Calculated properties

LAK run on substitutional La_Hf in an a-HfO2/a-SiO2 stack between TiN(001) electrodes with an O excess of 1.7 nm⁻², 5.9 Å from the electrode's outer plane at interface 1 (with the amorphous HfO2), in the amorphous HfO2, at a site bonded to 7 O, 8.6×10¹³ per cm² (remark: one site in one model; includes another atom's leaving its site; includes a wider rearrangement of the stack; not checked against measurements) finished: formation energy at the electrode's Fermi level (against double hcp La and hcp Hf) = -1.29 eV
LAK run on F on N's site in a stack of monoclinic HfO2(010) between TiN(001) electrodes with 7.5 more O per nm², interface 1, electrode-side interfacial plane, coordination 5 Ti, 9.4×10^13 cm^-2 (remark: one site in one model; includes a wider rearrangement of the stack; not checked against measurements) finished: formation energy at the electrode's Fermi level (against F2 molecules and N2 molecules) = -3.65 eV